| compound | space group | case | functional | result |
|---|---|---|---|---|
| Co3Ga | P4/mmm | (101) surface | r²SCAN | surface energy γ 2.26 J m-2 |
| LiMnP | Pnma | - | HSE06 | computed lowest direct bandgap 1.64 eV |
| TlBiTe₂ | R3̄m | - | r²SCAN | magnetization M 0.00 μ_B/atom |
| NbPt3 | Pm-3m | - | r²SCAN | E_form -0.56 eV atom⁻¹ |